DFT results

VNi2Si (P21/m, monoclinic); MS2; density of states within about 0.2 eV of the Fermi energy: 0.625 states/eV per atom